DFT results

polar orthorhombic (Pca21) HfO<sub>2</sub> with Gd on 6.25% of the cation sites and Nb on 6.25% of the cation sites (no applied stress, random alloy modelled by one Hf<sub>28</sub>Gd<sub>2</sub>Nb<sub>2</sub>O<sub>64</sub> SQS, single-domain, axis convention: 1 the longest axis, 3 parallel to P on the fluorite-referenced branch) was studied in DFT-PBEsol (remark: not checked against measurements), where its elastic constant C<sub>44</sub> equals 87 GPa, its elastic constant C<sub>55</sub> equals 87 GPa and its elastic constant C<sub>66</sub> equals 126 GPa. Within r2SCAN+rVV10, polar orthorhombic (Pca21) HfO2 with La on 6.25% of the cation sites and compensating vacancies on 1.56% of the O sites (stress-free, one quasi-random Hf30La2O63 cell, single domain, axis 1 the long one and 3 along the polarization as counted from fluorite) (remark: not checked against measurements) is found to have an elastic constant C<sub>44</sub> of 92 GPa, an elastic constant C<sub>55</sub> of 85 GPa and an elastic constant C<sub>66</sub> of 120 GPa.